We ran r2SCAN meta-GGA on Sr₂Fe₂O₅ [Fmmm] and found that its elongation of the equilibrium shape is 1.2, its flatness of the equilibrium shape is 1.07, its share of the equilibrium shape on its main form of face is 42 %, its mean surface energy of the equilibrium shape is 0.98 J/m², its formation energy of a 5 nm particle is -2.253 eV per atom and its sphericity of the equilibrium shape is 0.94.
We ran r2SCAN meta-GGA on Sr₃SiO₅ [I4/mcm] and found that its elongation of the equilibrium shape is 1.07, its flatness of the equilibrium shape is 1, its share of the equilibrium shape on its main form of face is 40 %, its mean surface energy of the equilibrium shape is 1.06 J/m², its formation energy of a 5 nm particle is -3.098 eV per atom and its sphericity of the equilibrium shape is 0.94.
When alpha-CoSn₃ is calculated with r²SCAN+rVV10, the elongation of the equilibrium shape is 1.05, the flatness of the equilibrium shape is 1.27, the share of the equilibrium shape on its main form of face is 21 %, the mean surface energy of the equilibrium shape is 0.89 J/m², the formation energy of a 5 nm particle is 0.186 eV per atom and the sphericity of the equilibrium shape is 0.94.